Calculations on orthorhombic Sc4Sb3Se (space group Cmmm, #65) with DFT (PBEsol) (remark: 100% if the elements aren't told apart) yield a relative area of the most exposed facet family in the Wulff construction of 68 %.